DFT-PBE run on Hf3Co7Be2 [R-3m] finished: largest atomic moment = 0.77 μB, magnetisation = 0.21 T, size of the spin polarisation at Fermi level = 38 %, lead of parallel spins over the best other order = 2 meV per magnetic atom
DFT (r2SCAN) run on LiCr2H6 [#136] finished: largest atomic moment = 2.44 μB, magnetisation = 0.00 T, lead of parallel spins over the best other order = -10 meV per magnetic atom
r2SCAN+rVV10 run on 3R-TaS2 [R3m] finished: largest atomic moment = 0.31 μB, size of the spin polarisation at Fermi level = 55 %
r2SCAN+U+rVV10 run on CrWCl6 [#146] finished: largest atomic moment = 2.81 μB, magnetisation = 0.37 T, lead of parallel spins over the best other order = 1 meV per magnetic atom